Calculated properties

* CaPtGe [P31m], neutral Pt_i, 27-atom supercell, referenced to the pure elements: r2SCAN E_form 0.87 eV
* La2RhPtP2 [P3m1], neutral V_Rh, periodic cell with 54 atoms: PBEsol N(E) within ~0.4 eV of EF 0.431 states/eV per atom
* chalcopyrite GaAlAs2, (110) slab, 18.0 Å thick film: WC (remark: doubtful: it includes the strain energy of another functional's geometry) surface energy per unit area 0.77 J/m^2
* SrCaAuAl [Amm2], (010) surface, 8.7 Å film: BLYP work function Φ 1.66 eV
* Pd3Cu2 [C2/m]: HSE06 calculated Eg 0.00 eV
* H6PNO4 [I-42d], Sb substituting for P, 1 in 4: DD-RSH-CAM calculated largest gap near EF 8.666 eV, calculated HOMO-LUMO energy gap ΔEHL 8.666 eV [observed: undoped H6PNO4 (I-42d): optical gap = 6.8 eV (approximate one-photon absorption edge)]
* BiSb3Te6 [P21/m], (010) slab, 6.4 Å thick film: HISS VBM depth below vacuum 4.60 eV
* Ba4PtO6 [R-3c], neutral Ba interstitial, 44-atom cell: r2SCAN M_tot per cell 2 μB, highest spin magnetic moment among all atomic sites 0.460 μB